DFT results

We ran r²SCAN on Cu₄Li₂S₃ in C2/m, #12 and found that its density is 4.40 g/cm³, its energy above competing phases is 29 meV/atom and its cohesive energy is 3.69 eV/atom.